Calculated properties

DFT-r2SCAN predicts that Eu2O6SrU (space group P21/c, no. 14) has a ΔH_f of -3.40 eV atom⁻¹.

r2SCAN+U predicts that Br6CaCeNa (space group P-31c, no. 163) has a ΔH_f of -2.15 eV atom⁻¹.

DFT-r2SCAN predicts that GeO28S8Sr2 (space group P21/c, no. 14) has a ΔH_f of -1.65 eV atom⁻¹.

r2SCAN+rVV10 gives Cs3S8Sc3Zr (space group R-3m, no. 166) a ΔH_f of -2.01 eV atom⁻¹.

DFT-r2SCAN predicts that SiTi8 (space group I4/mmm, no. 139) has a ΔH_f of -0.16 eV atom⁻¹.

r2SCAN+rVV10 predicts that C10H7ClN4O7 (space group P-1, no. 2) has a ΔH_f of -0.30 eV atom⁻¹.

DFT-r2SCAN predicts that B4NbV2 (space group Immm, no. 71) has a ΔH_f of -0.85 eV atom⁻¹.

DFT-r2SCAN gives Mg3Ir2Si (space group Fd-3m) a ΔH_f of -0.58 eV atom⁻¹.